MACE-MPA-0 (machine-learned potential) run on SrAu6Si in No. 166 finished: average volume per atom = 22.4 Å3/atom
HSE run on LaPt2Zn2 in No. 123, neutral interstitial Zn, 30-atom supercell, referenced to the pure elements (remark: doubtful: it includes the strain energy of another functional's geometry) finished: formation enthalpy = 1.26 eV